crystal & space group & system & theory & remark & result & lab value \\
\hline
Ba2 O6 Te1 Zn1 & Fm$\bar{3}$m, No. 225 & - & HSE06 hybrid DFT & - & net magnetic moment 0.00 μB/atom & - \\
Cd1 Mg2 S2 Se1 & Cmc2$_{1}$, No. 36 & - & derived from HSE06, and from the study of doping limits (r²SCAN+rVV10, against HSE06's band edges) & - & span between the two doping limits 3.39 eV & - \\
vanadium molybdenum oxide (V$_{3}$MoO$_{6}$) & R3, No. 146 & neutral vanadium vacancy, V-rich limit & r²SCAN+U & - & formation energy 3.76 eV & - \\
MnNi5 & Cmmm & double counting: fixed, kelvin: 600 & r²SCAN+DMFT at 600 K with a fixed double counting & - & magnetic ions' share of the states at the poorer edge of the gap by DMFT, taken as 0 if there is no gap or a wide band sets it 0.00 % & - \\
molybdenum boride (MoB) & I4$_{1}$/amd, No. 141 & (1 0 0) face, slab: large & RPBE & - & adsorption energy of H by RPBE -0.82 eV & - \\
SbS7F48 & Im-3m & - & rev-vdW-DF2 & the magnetic order is undecided & net magnetic moment 0.02 μB/atom & - \\
C49-TiSi$_{2}$(1 3 1) & - & - & r²SCAN+rVV10 & - & work function 4.54 eV & TiSi2 (Fddd): work function 4 eV (approximate mid-value of reported values) \\
ZrW2 & Fd-3m & - & r2SCAN meta-GGA & - & formation energy -0.14 eV/atom & - \\
silver lead bromide (AgPbBr$_{3}$) & Cmcm, No. 63 & - & r²SCAN+rVV10 & - & density 6.64 g/cm³; energy above competing phases -2 meV/atom; cohesive energy 2.95 eV/atom & - \\
Ag2SeO4 & Fddd & - & r²SCAN+rVV10 & - & shear modulus 10 GPa; Young's modulus 30 GPa & - \\
Ga1 Hg1 Sb1 Te1(11$\bar{2}$0) & R3m, No. 160 & - & r2SCAN meta-GGA & - & surface energy 0.29 J/m2 & - \\
intermetallic HfNi$_{12}$Ga$_{3}$ & Im$\bar{3}$m, No. 229 & - & r2SCAN meta-GGA & - & net magnetic moment 0.15 μB/atom & - \\